With HSE06 hybrid DFT, we obtain for F in an interstitial position in ordered Ga0.5Al0.5Sb in P-4m2 (alloy with an ordered atomic arrangement) a minimum F–Al interatomic distance in charge state +1 of 1.75 angstrom and a minimum F–Al interatomic distance in charge state -1 of 1.94 angstrom.